Calculated properties

The etch step (*Si)SiF3 + HF(g) + HF(g) → *SiH + HF(g) + SiF4(g) (HF breaking the last Si-Si back bond, with a second HF as the proton's relay; once the site has reacted with 2 HF) on Si(100)-(2×1) passivated with one H per dimer atom (two per dimer) (1.18 nm² supercell) was studied in rev-vdW-DF2//r2SCAN+rVV10 (remark: not checked against measurements), where its co-adsorption energy of both molecules before reaction (negative if bound) equals -0.63 eV, its reaction energy (from the separated reactants to the separated products) equals -1.37 eV, its reaction energy (from the separated reactants to the adsorbed products, before desorption) equals -1.80 eV and its desorption energy of both gaseous products equals 0.43 eV.

Within HSE06-D3(BJ)//r2SCAN+rVV10 with a ωB97M-V cluster correction, the etch step (*N)2(*NH)SiF + HF(g) + H2O(g) → (*N)2SiF2···*NH2 + H2O(g) (HF adding across the Si-N back bond (to *NH), with H2O as the proton's relay) on (0001) face of beta-Si3N4 bearing 6.0 fluorine atoms and 6.0 NH groups per square nanometer (cell area 1.50 nm²) (remark: not checked against measurements) is found to have a co-adsorption energy of both molecules before reaction (negative if bound) of -0.88 eV, a reaction energy (from the separated reactants to the separated products) of 0.28 eV, a reaction energy (from the separated reactants to the adsorbed products, before desorption) of 0.01 eV and a desorption energy of the gaseous product of 0.27 eV.

Within HSE06-D3(BJ)//r2SCAN+rVV10, the etch step (*Ge)(*GeH)(*Si)Si(OH) + HF(g) + H2O(g) → (*GeH)(*Si)SiF(OH) + *GeH + H2O(g) (HF breaking the Si-Ge back bond, with H2O as the proton's relay) on dimerized Si0.5Ge0.5(100) with OH at the Si end and H at the Ge end of each dimer, on alternating sides of the row (Si site, nearest neighbors before the step: O 1.66 Å, Si 2.36 Å, Ge 2.39 Å, Ge 2.47 Å, bond broken: 2.39 Å, cell area: 1.22 nm²) (remark: not checked against measurements; one random arrangement of the alloy) is found to have a co-adsorption energy of both molecules before reaction (negative if bound) of -1.20 eV, a reaction energy (from the separated reactants to the separated products) of -0.55 eV, a reaction energy (from the separated reactants to the adsorbed products, before desorption) of -0.99 eV and a desorption energy of the gaseous product of 0.44 eV.

The etch step (*O)3SiH + HF(g) + HF(g) → (*O)2SiHF + *OH + HF(g) (HF breaking the Si-O back bond, with a second HF as the proton's relay) on α-cristobalite SiO2(101) with 4.9 Si-H per nm² (cell area 1.63 nm²) was studied in rev-vdW-DF2//r2SCAN+rVV10 (remark: not checked against measurements), where its co-adsorption energy of both molecules before reaction (negative if bound) equals -0.70 eV, its reaction energy (from the separated reactants to the separated products) equals 0.15 eV, its reaction energy (from the separated reactants to the separated products, at the best site found) equals -0.38 eV and its reaction energy (from the separated reactants to the adsorbed products, before desorption) equals -0.17 eV.

The etch step *Zn + *OH + HF(g) + H2O(g) → *Zn-F + H2O(g) + H2O(g) (HF turning OH into H2O, with H2O as the proton's relay, with its F going to Zn) on OH-covered amorphous InGaZnO4 (6.9 nm⁻²) (1.16 nm² supercell) was studied in HSE06-D3(BJ)//r2SCAN+rVV10 (remark: not checked against measurements; one patch of a glass that a learned potential made; the surface is metastable, as it has a lower form), where its co-adsorption energy of both molecules before reaction (negative if bound) equals -1.75 eV, its reaction energy (from the separated reactants to the separated products) equals 0.89 eV, its reaction energy (from the separated reactants to the separated products, at the best site found) equals -0.27 eV and its reaction energy (from the separated reactants to the adsorbed products, before desorption) equals -1.40 eV.

Within HSE06-D3(BJ)//r2SCAN+rVV10, the etch step (*NH)2(*O)Si(OH) + HF(g) + H2O(g) → (*NH)(*O)SiF(OH) + *NH2 + H2O(g) (HF breaking the Si-N back bond, with H2O as the proton's relay) on amorphous Si2N2O with 1.7 NH2, 3.4 OH and 3.4 NH per nm² (at the Si that starts bonded to O at 1.62, O at 1.66, N at 1.70 and N at 1.73 Å, whose 1.73 Å bond breaks, 1.18 nm² cell) (remark: not checked against measurements; one patch of a glass that a learned potential made; one site of one small amorphous model; the surface is metastable, as it has a lower form) is found to have a co-adsorption energy of both molecules before reaction (negative if bound) of -1.33 eV and a reaction energy (from the separated reactants to the separated products, at the best site found) of -1.10 eV.

Within rev-vdW-DF2//r2SCAN+rVV10, the etch step *Al + *OH + HF(g) + NH3(g) → *Al-F + H2O(g) + NH3(g) (HF turning OH into H2O, with NH3 as the proton's relay) on hydroxylated (0001) surface of α-Al2O3 with a bridging OH density of 15.3 nm⁻² (1.37 nm² supercell) (remark: not checked against measurements) is found to have a co-adsorption energy of both molecules before reaction (negative if bound) of -1.26 eV and a reaction energy (from the separated reactants to the separated products, at the best site found) of -0.70 eV.

Within rev-vdW-DF2//r2SCAN+rVV10, the etch step (*Ge)2(*GeH)GeH + HF(g) + HF(g) → (*Ge)2(*GeH)GeF + HF(g) + H2(g) (HF replacing H, with a second HF as the proton's relay) on Ge(100)-(2×1), with one H on each dimer atom (1.28 nm² cell) (remark: not checked against measurements) is found to have a co-adsorption energy of both molecules before reaction (negative if bound) of -0.54 eV, a reaction energy (from the separated reactants to the separated products) of -0.40 eV, a reaction energy (from the separated reactants to the adsorbed products, before desorption) of -0.97 eV and a desorption energy of both gaseous products of 0.57 eV.

The etch step *HfF4 + *O + HF(g) + HF(g) → *HfF4-F + *O-H + HF(g) (HF splitting its H-F bond over HfF4 and O, with a second HF as the proton's relay) on amorphous HfO2 with 6.7 F/nm² (site with one Hf atom initially bonded to three O (1.96, 2.03, 2.03 Å) and four F (2.16, 2.18, 2.25, 2.43 Å), 1.19 nm² surface cell) was studied in r2SCAN+rVV10 (remark: not checked against measurements; one patch of a glass that a learned potential made; one site of one small amorphous model; the surface is metastable, as it has a lower form), where its co-adsorption energy of both molecules before reaction (negative if bound) equals -1.83 eV.